* NbPdGe (P63mc), same cell size and shape as HfPdGe: DFT-PBEsol product of resistivity and electron mean free path along the c direction 12.72 10⁻¹⁶ Ω m²
* Ru3CuSi2 (P4/mmm): DFT-r2SCAN product of resistivity and electron mean free path along the c direction 16.15 10⁻¹⁶ Ω m²
* LaZn2Ge2 (P-3m1): DFT-PBEsol product of resistivity and electron mean free path along the c direction 12.70 10⁻¹⁶ Ω m²
* PtCu5 (P-62m): DFT-PBEsol product of resistivity and electron mean free path along the c direction 8.937 10⁻¹⁶ Ω m²
* Sc3Sb2Se (P-3m1), same cell size and shape as Y3Sb2Se: DFT-PBEsol product of resistivity and electron mean free path along the c direction 34.01 10⁻¹⁶ Ω m²
* CaZrIr (P4/nmm): DFT-r2SCAN product of resistivity and electron mean free path along the c direction 40.96 10⁻¹⁶ Ω m²
* LaNiRuSi2 (I-4m2), same cell size and shape as LaNiRuGe2: DFT-PBEsol product of resistivity and electron mean free path along the c direction 10.24 10⁻¹⁶ Ω m²
* HfCu2Zn (P4/mmm), same cell size and shape as HfIr2Zn: DFT-r2SCAN product of resistivity and electron mean free path along the c direction 6.025 10⁻¹⁶ Ω m²